According to ωB97M-V//ωB97X-D3(BJ), gaseous SiClBrI (name: bromochloroiodosilyl radical) has a Si 3s AO contribution to the excess-electron MO (optimized anion) of 26 %, a Si 3p AO contribution to the excess-electron MO (optimized anion) of 26 %, an I 5p AO contribution to the excess-electron MO (optimized anion) of 22 %, a Br 4p AO contribution to the excess-electron MO (optimized anion) of 14 %, a Cl 3p AO contribution to the excess-electron MO (optimized anion) of 9 % and a root-mean-square radius of the excess electron's orbital at the optimized anion geometry of 2.2 angstrom.
According to ωB97M-V//ωB97X-D3(BJ), gaseous SiFCl2Br (name: bromodichlorofluorosilane) has a Si 3s AO contribution to the excess-electron MO (optimized anion) of 30 %, a Br 4p AO contribution to the excess-electron MO (optimized anion) of 22 %, a Cl 3p AO contribution to the excess-electron MO (optimized anion) of 20 %, a Si 3p AO contribution to the excess-electron MO (optimized anion) of 19 %, a share of the attached electron's orbital in the relaxed anion not accounted for by the isolated atoms' occupied shells of 5 % and a root-mean-square radius of the excess electron's orbital at the optimized anion geometry of 2.2 angstrom.
According to ωB97M-V//ωB97X-D3(BJ), gaseous SiCpF3 (name: (cyclopentadienyl)trifluorosilane) (remark: the ion is at best metastable) has a Si 3s AO contribution to the excess-electron MO (optimized anion) of 30 %, a C 2p AO contribution to the excess-electron MO (optimized anion) of 26 %, a Si 3p AO contribution to the excess-electron MO (optimized anion) of 23 %, a F 2p AO contribution to the excess-electron MO (optimized anion) of 10 %, a share of the attached electron's orbital in the relaxed anion not accounted for by the isolated atoms' occupied shells of 8 % and a root-mean-square radius of the excess electron's orbital at the optimized anion geometry of 2.0 angstrom.
According to ωB97M-V//ωB97X-D3(BJ), gaseous SiFClBrI (name: bromochlorofluoroiodosilane) has a Si 3s AO contribution to the excess-electron MO (optimized anion) of 28 %, an I 5p AO contribution to the excess-electron MO (optimized anion) of 27 %, a Br 4p AO contribution to the excess-electron MO (optimized anion) of 17 %, a Si 3p AO contribution to the excess-electron MO (optimized anion) of 16 %, a Cl 3p AO contribution to the excess-electron MO (optimized anion) of 5 % and a share of the attached electron's orbital in the relaxed anion not accounted for by the isolated atoms' occupied shells of 4 %.